Calculated properties

AlIn₂GaN₄ [I4̄, No. 82]; DFT-r2SCAN; ρ 6.083 g/cm³; ⟨dNN⟩ 1.971 angstrom; unit cell dimension a 4.743 angstrom; c-axis length 9.278 angstrom; average distance from In to its 4 nearest neighbors 2.162 angstrom; average distance from Al to its 4 nearest neighbors 1.896 angstrom
CsRbK₂OI₂ [I4mm, No. 107], neutral Cs on the Rb site, 35-atom cell, from the pure elements; DFT-r2SCAN; defect formation enthalpy ΔHf -0.11 eV
LaNi₄Ge₂ [I4/mcm, No. 140], (101) slab, 5.2 Å film; DFT-r2SCAN; surface energy per unit area 1.29 J/m^2
Co₃Ga₄ [R3̄m, No. 166], (0001) slab, 12.8 Å film; DFT (LDA); DOS within ~0.2 eV of EF 0.657 states/eV per atom
Ag₂MnAlS₄ [C2, No. 5]; MACE-MPA-0 (machine-learned potential); average volume per atom 21.8 A^3/atom
SnTiNb2S8 [C2]; r2SCAN+D3(BJ); average volume per atom 20.7 A^3/atom
Ho2CP2O2 [C2/m]; SevenNet-l3i5 (machine-learned potential); average volume per atom 18.3 A^3/atom
Y3SbO7 [Cmcm], Ge substituting for Sb, 1 in 4; DFT (LDA) (remark: doubtful: the moment doesn't fit the electron count, so bands are partly filled on this k-mesh); total magnetic moment per cell 0.773 μB; highest spin moment of any atom 0.161 μB
WMo3SSe7 [P3m1]; evGW0@r2SCAN; theoretical width of the largest electronic gap close to EF 1.147 eV; theoretical energy separation between the highest filled and lowest empty states 1.147 eV
Zr₃SeTe₅ [P3m1, No. 156], neutral vacant Zr site (site 3 of 3), 36-atom cell; HSE06+D3(BJ); DOS within ~0.4 eV of EF 0.277 states/eV per atom
beta-BeO, substitutional Pt on the Be site, 3.12% Pt; EV93; total magnetic moment per cell 1.997 μB; highest spin moment of any atom 1.262 μB
Nb2V3Al [P63/mmc]; DFT-HSE06; DOS within ~0.4 eV of EF 0.805 states/eV per atom
Ga₃Al₄As₇ [R3, No. 146], neutral vacant As site (site 2 of 3), 28-atom cell, from the pure elements; DFT-r2SCAN; defect formation enthalpy ΔHf 4.32 eV
YCu₃O₄ [Pm3̄n, No. 223]; HISS; DOS within ~0.4 eV of EF 0.301 states/eV per atom
MnNiFe₆Co₆ [Amm2, No. 38]; MACE-MPA-0 (machine-learned potential); shear modulus (VRH average) 68.48 GPa; E_VRH 182.8 GPa; highest phonon frequency at q = 0 for the cell used in the calculation 287.6 1/cm; excess enthalpy over a mechanical mixture of Fmm2 MnFe₃Co₃ and Fmm2 NiFe₃Co₃ -13.40 meV atom⁻¹; ν_VRH 0.334; vL (polycrystal) 5.798 km/s
Sc₆Ir₅Pt [Cmmm, No. 65], (010) slab, 6.6 Å film; DFT-r2SCAN; surface energy per unit area 2.00 J/m^2
Mg₂Pt [I4/mcm, No. 140], (101) slab, 10.5 Å film; DFT (LDA) (remark: doubtful); DOS within ~0.2 eV of EF 0.414 states/eV per atom
CoPd2 [C2/m], (100) surface, 9.7 Å film; MEAM (force field); surface energy per unit area 1.95 J/m^2
PdPtGe [P4/nmm, No. 129], neutral O in an interstitial position, 24-atom cell, from the pure elements; SevenNet-0 (machine-learned potential); defect formation enthalpy ΔHf -0.28 eV
Cd₅ZnTe₆ [R3, No. 146]; HSEsol; theoretical width of the largest electronic gap close to EF 1.478 eV; theoretical energy separation between the highest filled and lowest empty states 1.478 eV
Ti₃Fe₅RuSi₃ [Imm2, No. 44]; WC (remark: doubtful: it includes the strain energy of another functional's geometry); enthalpy of formation -0.76 eV/atom
ZrSHBr [R3m, No. 160], two-dimensional crystal, 2 layers; HSEsol (remark: doubtful); conduction band minimum below the vacuum level 5.93 eV
body-centered tetragonal In, substitutional vanadium dopant, 1 in 32; HISS; DOS within ~0.4 eV of EF 0.386 states/eV per atom; spin polarization near EF 2.28 %; total magnetic moment per cell 3.571 μB; highest spin moment of any atom 3.333 μB
Pb₅Se₂Te₃ [R3̄m, No. 166]; DFT-HSE06; unit cell dimension a 7.810 angstrom; b 4.509 angstrom; c-axis length 18.59 angstrom; ρ 8.077 g/cm³; ⟨dNN⟩ 3.174 angstrom; conventional-cell β 98.05 degrees